Li<sub>2</sub>SiS<sub>3</sub> (Cmc2<sub>1</sub>, orthorhombic) / derived from AMSET without the carriers' screening of phonons (r2SCAN's bands fitted to HSE06's, with spin-orbit coupling), and from the phonons' Boltzmann equation (r2SCAN+rVV10) / dimensionless figure of merit at 600 K, optimized over hole concentration, with the phonon thermal conductivity scaled from 300 K 0.13